First-principles data

1. aluminum nitride [P6$_{3}$mc], ordered alloy with Si substituting for 1 of 8 N atoms, wurtzite-type, uncharged Al$_{8}$N$_{7}$Si cell in space group P3m1, [0001] tensile loading with all other stresses relaxed to zero: r²SCAN (remark: run without spin, though a magnetic state lies lower at the highest stress) length of the most stretched Al–N bond at 10% tensile strain 2.256 Å, length of the most stretched Al–N bond at 10.4% tensile strain 2.320 Å, length of the most stretched Al–N bond at 10.7% tensile strain 2.388 Å, length of the most stretched Al–N bond at 11% tensile strain 2.473 Å